At the r2SCAN level, a (001)-oriented tetragonal Ba4Zr3TiO12 surface [P4/mmm, tetragonal] (BaO termination above TiO2, from the bulk band edges) shows an ionization energy of 3.42 eV.
According to r2SCAN, the (100) surface of Cu7Si [Fm-3m] (ending in 4 Cu over Cu3Si and, on the other side, ending in Cu3Si over 4 Cu) has an averaged surface energy E_surf of 1.67 J m-2 and an average of the principal surface stresses (mean of both faces, tension positive) of 1.7 N/m.
At the DD-RSH-CAM level, a strontium monovacancy in orthorhombic Sr2BN2F [Pnma, orthorhombic] (4c lattice site at (0.18, 0.25, 0.52) in reduced coordinates) shows a (2+/+) CTL above the VBM of 1.08 eV, a (2+/+) CTL below the CBM of 3.92 eV, a (+/-) CTL above the VBM of 1.21 eV, a (+/-) CTL below the CBM of 3.79 eV, a (-/2-) CTL above the VBM of 1.58 eV and a (-/2-) CTL below the CBM of 3.42 eV.
According to HSE06, a hydrogen interstitial in monoclinic HfO2 [P2_1/c, monoclinic] has a metastable (+/0) CTL above the VBM of 5.44 eV, a metastable (+/0) CTL below the CBM of 0.25 eV, a metastable (0/-) CTL above the VBM of 2.67 eV and a metastable (0/-) CTL below the CBM of 3.02 eV.
According to r2SCAN, a dilute Sn solute in Cu3SbSe4 [I-42m] (remark: it replaces Sb; with a chemical potential of -0.5 eV for the replaced atom) has a solution enthalpy referenced to the pure solute element of -1.46 eV.
According to r2SCAN, a (110)-oriented cubic Cr3Al surface [Pm-3n, cubic] (a half layer of Al termination above 2 Cr) has a γ_surf of 2.00 J m-2.
According to r2SCAN, the (010) surface of Ag6BiF12 [P-1] (ending in half a plane of F over Ag, half a plane of F and Ag, from the bulk band edges) has an ionization energy of 6.66 eV.
According to r2SCAN, an isolated Ni impurity in A15 Mo3Ge [Pm-3n, cubic] (remark: it replaces Ge; with a chemical potential of -0.62 eV for the replaced atom) has a solution enthalpy referenced to the pure solute element of -0.11 eV.
At the r2SCAN+rVV10 with HSE06 band edges level, a tin-on-selenium antisite in monoclinic Zr3Sn2Se8 [C2/m, monoclinic] (Wyckoff position 4i (0.11, 0, 0.4)) (remark: further charges may be stable) shows a (4+/3+) CTL above the VBM of 0.13 eV, a (4+/3+) CTL below the CBM of 0.77 eV, a (3+/+) CTL above the VBM of 0.39 eV, a (3+/+) CTL below the CBM of 0.51 eV, a (+/0) CTL above the VBM of 0.47 eV and a (+/0) CTL below the CBM of 0.43 eV.
According to r2SCAN with HSE06 band edges, Hf on Y's site in Y2Hf2O5Se2 [I4/mmm] (remark: further charges may be stable) has a ZPL for capture of a valence-band hole (initial charge state 0) of 2.49 eV, a lattice reorganization energy λ (h⁺ capture, initial q = 0) of 0.55 eV, an average vibrational quantum for hole capture by a center of charge 0 of 50 meV, a Huang–Rhys factor S (lower bound, hole capture, q = 0) of 11.0, a crossing-point barrier for nonradiative multiphonon hole capture by the center in charge state 0 of 1.71 eV and a vertical emission energy for radiative hole capture by the 0 state of 1.94 eV.
At the r2SCAN level, Zn3Mn3O8 [C2/m] shows a magnetic moment per atom of 0.79 Bohr magnetons per atom.
At the r2SCAN with HSE06 band edges level, barium-site holmium in monoclinic Ba2GeO4 [P2_1/c, monoclinic] (Wyckoff position 4e at (0.04, -0.0, 0.3)) (remark: 4f levels left out) shows a (+/-) CTL above the VBM of 4.16 eV and a (+/-) CTL below the CBM of 1.66 eV.